cubic boron nitride, Cu interstitial migration, path: the lowest for long-range travel, charge +1 by HSE06 (remark: not checked against measurements) => lowest principal value of the saddle's elastic dipole less the ground state's orientation average (positive if it expands the crystal) -16.8 eV, middle principal value of the saddle's elastic dipole less the ground state's orientation average (positive if it expands the crystal) -9.6 eV, highest principal value of the saddle's elastic dipole less the ground state's orientation average (positive if it expands the crystal) 16.6 eV
wurtzite beryllium monoxide, C interstitial migration, path: the lowest for long-range travel, charge -2 by HSE06 (remark: a rival form or path lies close; not checked against measurements) => lowest principal value of the saddle's elastic dipole less the ground state's orientation average (positive if it expands the crystal) -10.8 eV, middle principal value of the saddle's elastic dipole less the ground state's orientation average (positive if it expands the crystal) 1.8 eV, highest principal value of the saddle's elastic dipole less the ground state's orientation average (positive if it expands the crystal) 12.6 eV
cubic zinc monosulfide, diffusion of the O_{S}-V_{S} complex, path: the lowest for long-range travel, charge 0 by HSE06 (remark: a rival form or path lies close; not checked against measurements) => lowest principal value of the saddle's elastic dipole less the ground state's orientation average (positive if it expands the crystal) 14.2 eV, middle principal value of the saddle's elastic dipole less the ground state's orientation average (positive if it expands the crystal) 18.7 eV, highest principal value of the saddle's elastic dipole less the ground state's orientation average (positive if it expands the crystal) 24.8 eV
zinc-blende AlAs (F-43m), F migration by the interstitial mechanism, path: the lowest for long-range travel, charge -1 by r²SCAN (remark: not checked against measurements) => lowest principal value of the saddle's elastic dipole less the ground state's orientation average (positive if it expands the crystal) -3.7 eV, middle principal value of the saddle's elastic dipole less the ground state's orientation average (positive if it expands the crystal) -3.4 eV, highest principal value of the saddle's elastic dipole less the ground state's orientation average (positive if it expands the crystal) 9.7 eV
germanium, Li interstitial migration, path: the lowest for long-range travel, charge +1 by r²SCAN (remark: this method missed its lab check) => lowest principal value of the saddle's elastic dipole less the ground state's orientation average (positive if it expands the crystal) -0.5 eV, middle principal value of the saddle's elastic dipole less the ground state's orientation average (positive if it expands the crystal) 2.2 eV, highest principal value of the saddle's elastic dipole less the ground state's orientation average (positive if it expands the crystal) 2.2 eV
CuAu-I ordered InGaAs2 (P-4m2), Zr migration by the interstitial mechanism, an ordered alloy, path: the lowest for long-range travel within one plane, charge +2 by HSE06 (remark: not checked against measurements) => lowest principal value of the saddle's elastic dipole less the ground state's orientation average (positive if it expands the crystal) -6.2 eV, middle principal value of the saddle's elastic dipole less the ground state's orientation average (positive if it expands the crystal) -3.0 eV, highest principal value of the saddle's elastic dipole less the ground state's orientation average (positive if it expands the crystal) 0.0 eV
alpha-aluminum(III) oxide, F interstitial migration, path: the lowest for long-range travel, charge -1 by r²SCAN (remark: not checked against measurements) => lowest principal value of the saddle's elastic dipole less the ground state's orientation average (positive if it expands the crystal) -3.8 eV, middle principal value of the saddle's elastic dipole less the ground state's orientation average (positive if it expands the crystal) 2.4 eV, highest principal value of the saddle's elastic dipole less the ground state's orientation average (positive if it expands the crystal) 16.3 eV
CaF2-type cobalt disilicide, diffusion of the Pd_{Co}-V_{Co} complex, path: the lowest for long-range travel by r²SCAN (remark: not checked against measurements) => lowest principal value of the saddle's elastic dipole less the ground state's orientation average (positive if it expands the crystal) -2.9 eV, middle principal value of the saddle's elastic dipole less the ground state's orientation average (positive if it expands the crystal) 2.8 eV, highest principal value of the saddle's elastic dipole less the ground state's orientation average (positive if it expands the crystal) 9.1 eV
anatase titanium(IV) oxide (I4_1/amd), Cl interstitial migration, path: the lowest for long-range travel within one plane, charge +1 by r²SCAN (remark: a rival form or path lies close; not checked against measurements) => lowest principal value of the saddle's elastic dipole less the ground state's orientation average (positive if it expands the crystal) -8.2 eV, middle principal value of the saddle's elastic dipole less the ground state's orientation average (positive if it expands the crystal) 6.6 eV, highest principal value of the saddle's elastic dipole less the ground state's orientation average (positive if it expands the crystal) 15.6 eV
aluminium, diffusion of the Mn_{Al}-V_{Al} complex, path: the lowest for long-range travel by PBEsol (remark: a rival form or path lies close; this method missed its lab check) => lowest principal value of the saddle's elastic dipole less the ground state's orientation average (positive if it expands the crystal) 0.2 eV, middle principal value of the saddle's elastic dipole less the ground state's orientation average (positive if it expands the crystal) 4.4 eV, highest principal value of the saddle's elastic dipole less the ground state's orientation average (positive if it expands the crystal) 7.9 eV
hexagonal lanthanum sesquioxide (P-3m1), Ga interstitial migration, path: the lowest for long-range travel within one plane, charge +1 by r²SCAN (remark: a rival form or path lies close; not checked against measurements) => lowest principal value of the saddle's elastic dipole less the ground state's orientation average (positive if it expands the crystal) 2.8 eV, middle principal value of the saddle's elastic dipole less the ground state's orientation average (positive if it expands the crystal) 11.5 eV, highest principal value of the saddle's elastic dipole less the ground state's orientation average (positive if it expands the crystal) 19.4 eV
beta-Ga2O3 (C2/m), Hf migration by the vacancy mechanism, path: the lowest for long-range travel along one line, on Ga's site, paired with a vacancy of Ga, charge -2 by PBEsol (remark: depends on the cell's size; not checked against measurements) => lowest principal value of the saddle's elastic dipole less the ground state's orientation average (positive if it expands the crystal) -7.2 eV, middle principal value of the saddle's elastic dipole less the ground state's orientation average (positive if it expands the crystal) -0.3 eV, highest principal value of the saddle's elastic dipole less the ground state's orientation average (positive if it expands the crystal) 15.3 eV
elemental rhodium, He interstitial migration, path: the lowest for long-range travel by RPBE (remark: the same calculation in PBEsol missed its lab check) => lowest principal value of the saddle's elastic dipole less the ground state's orientation average (positive if it expands the crystal) -3.3 eV, middle principal value of the saddle's elastic dipole less the ground state's orientation average (positive if it expands the crystal) 0.9 eV, highest principal value of the saddle's elastic dipole less the ground state's orientation average (positive if it expands the crystal) 7.1 eV
carbon (Fd-3m), F interstitial migration, path: the lowest for long-range travel, charge +1 by PBEsol (remark: a change of spin could lower the barrier; the same calculation in r2SCAN missed its lab check) => lowest principal value of the saddle's elastic dipole less the ground state's orientation average (positive if it expands the crystal) -16.0 eV, middle principal value of the saddle's elastic dipole less the ground state's orientation average (positive if it expands the crystal) 11.6 eV, highest principal value of the saddle's elastic dipole less the ground state's orientation average (positive if it expands the crystal) 17.5 eV
bixbyite diindium trioxide (Ia-3), diffusion of the C_{O}-V_{O} complex, path: the lowest for long-range travel, charge 0 by PBEsol (remark: depends on the cell's size; a rival form or path lies close; not checked against measurements) => lowest principal value of the saddle's elastic dipole less the ground state's orientation average (positive if it expands the crystal) -6.8 eV, middle principal value of the saddle's elastic dipole less the ground state's orientation average (positive if it expands the crystal) 3.2 eV, highest principal value of the saddle's elastic dipole less the ground state's orientation average (positive if it expands the crystal) 8.3 eV
molybdenum, diffusion of the Au_{Mo}-V_{Mo} complex, path: the lowest for long-range travel by PBEsol (remark: this method missed its lab check) => lowest principal value of the saddle's elastic dipole less the ground state's orientation average (positive if it expands the crystal) -3.2 eV, middle principal value of the saddle's elastic dipole less the ground state's orientation average (positive if it expands the crystal) 1.1 eV, highest principal value of the saddle's elastic dipole less the ground state's orientation average (positive if it expands the crystal) 4.2 eV